{"formula": "zinc-blende InAs", "sg": "F-43m, #216", "xc": "r²SCAN+rVV10", "shear modulus μ [GPa]": 29, "elastic modulus (E) [GPa]": 74, "experimental value": "shear modulus 31.4 GPa (zincblende, isotropic polycrystal average), Young's modulus 74 GPa"}
{"formula": "LaRbS₂", "sg": "R-3m, #166", "xc": "DFT-r2SCAN", "density [g/cm³]": 3.88, "energy relative to competing phases [meV/atom]": -156, "atomization energy per atom [eV atom⁻¹]": 4.83}
{"formula": "spinel V₂ZnO₄", "xc": "DFT-r2SCAN", "density [g/cm³]": 5.26, "energy relative to competing phases [meV/atom]": -39, "atomization energy per atom [eV atom⁻¹]": 5.57, "experimental value": "density 5.16 g/cm³ (spinel, X-ray density)"}
{"formula": "Li2Mg5Ni3O10", "sg": "P1", "xc": "DFT-r2SCAN", "magnetic moment [Bohr magnetons per atom]": 0.00}
{"formula": "defect chalcopyrite Al₂ZnSe₄", "xc": "DD-RSH-CAM with spin-orbit coupling", "calculated band gap [eV]": 3.86, "experimental value": "band gap 3.5 eV (single crystal, 298 K)"}
{"formula": "CsLi3Hg2S4", "sg": "I-4m2", "xc": "r²SCAN+rVV10", "density [g/cm³]": 5.04, "energy relative to competing phases [meV/atom]": 39, "atomization energy per atom [eV atom⁻¹]": 2.95}
{"formula": "Fe₇Mn₃Mg₂O₁₆", "sg": "Cm, #8", "xc": "r²SCAN+U", "density [g/cm³]": 4.67, "energy relative to competing phases [meV/atom]": 47}
{"formula": "FeKCs₂F₆ double perovskite", "xc": "DFT-HSE06", "HSE06 band gap reduction on ferromagnetic spin alignment [eV]": 0.01, "HSE06 energy gap of the FM spin configuration [eV]": 5.32}